- InZnRbO3 (P21/m): r²SCAN+SOC magnitude of the valence-band spin splitting 0.00 meV, VB spin-splitting coefficient α 0.00 eV Å, spin splitting of the conduction band 0.00 meV, SOC-induced spin-splitting parameter α (conduction band) 0.00 eV Å
- IrPuSrO6 (P-31c): r2SCAN meta-GGA V/N 15.2 Å^3/atom